Computed values

With r2SCAN, we obtain for CaYAlO4 (space group Cmcm) a bulk modulus B_0 of 178 GPa. Calculations on Zr5ZnGe3 (space group P63/mcm) with LDA yield a bulk modulus B_0 of 141 GPa. With r2SCAN+U, we obtain for cubic F6 Fe1 Li1 Rb2 (space group Fm3̄m, No. 225) a bulk modulus B_0 of 50 GPa. Calculations on orthorhombic Au1 La4 Ni3 (space group Pmm2, No. 25) with r2SCAN yield a bulk modulus B_0 of 62 GPa. Calculations on hexagonal C3 Ta1 W2 (space group P6₃/mmc, No. 194) with r2SCAN yield a bulk modulus B_0 of 376 GPa. Calculations on FeAl3Sb4 (space group P-4m2) with r2SCAN yield a bulk modulus B_0 of 55 GPa. Calculations on orthorhombic Al1 Hf1 Sc1 (space group Cmmm, No. 65) with r2SCAN yield a bulk modulus B_0 of 90 GPa. Calculations on GaGe2As (space group I-42d) with r2SCAN+rVV10 yield a bulk modulus B_0 of 68 GPa. With r2SCAN, we obtain for Be3AlN3 (space group P63/mmc) a bulk modulus B_0 of 238 GPa. With r2SCAN, we obtain for tetragonal Mn1 O6 Ti2 Y1 (space group P4₂/nmc, No. 137) a bulk modulus B_0 of 211 GPa. With r2SCAN, we obtain for tetragonal Bi2 Ca1 Th1 (space group P4/mmm, No. 123) a bulk modulus B_0 of 55 GPa. With r2SCAN+rVV10, we obtain for tetragonal Ca3 Cs4 I10 (space group I4/mmm, No. 139) a bulk modulus B_0 of 16 GPa. Calculations on tetragonal Fe5 Pt4 (space group I4/mmm, No. 139) with r2SCAN yield a bulk modulus B_0 of 208 GPa. With r2SCAN, we obtain for tetragonal Al1 Cu1 S4 Sn1 (space group I4̄, No. 82) a bulk modulus B_0 of 45 GPa. Calculations on trigonal Ho3 Li4 Sc1 Te8 (space group P3m1, No. 156) with r2SCAN+rVV10 yield a bulk modulus B_0 of 33 GPa. With r2SCAN+U, we obtain for triclinic Mo2 O26 W4 Y5 (space group P1̄, No. 2) a bulk modulus B_0 of 71 GPa. With r2SCAN, we obtain for monoclinic Ge1 Si7 Zr8 (space group Cm, No. 8) a bulk modulus B_0 of 147 GPa. Calculations on Ba2NiIrO6 (space group P3m1) with r2SCAN+U yield a bulk modulus B_0 of 118 GPa. Calculations on RbIrO3 (space group P63/mmc) with r2SCAN yield a bulk modulus B_0 of 65 GPa. With r2SCAN+rVV10, we obtain for trigonal Hf1 Mg1 Sc2 Te6 (space group P3̄1m, No. 162) a bulk modulus B_0 of 34 GPa. Calculations on monoclinic H4 O4 Si3 (space group P2₁/c, No. 14) with r2SCAN+D4 yield a bulk modulus B_0 of 16 GPa. With r2SCAN, we obtain for tetragonal Cl15 Li31 Mn1 O8 S1 (space group P4mm, No. 99) a bulk modulus B_0 of 43 GPa. With r2SCAN, we obtain for tetragonal Al1 N1 O1 Zn1 (space group P4₁, No. 76) a bulk modulus B_0 of 151 GPa. Calculations on monoclinic Bi1 Li1 Se1 Sr2 (space group P2₁/m, No. 11) with r2SCAN yield a bulk modulus B_0 of 35 GPa.